compound, space group, system, method, result
Ca₄Pt₂Pd, "R3̄m, No. 166", -, SevenNet-0 (machine-learned potential), lowest ω_opt(Γ) (< 0 if imaginary) 52.18 cm⁻¹
Ge5Si3C6, Cm, "As substituting for Si (site 3 of 3), 1 in 9", GGA-PBEsol, density of electronic states g(E) within roughly 0.4 eV on either side of the Fermi level 0.146 states/eV per atom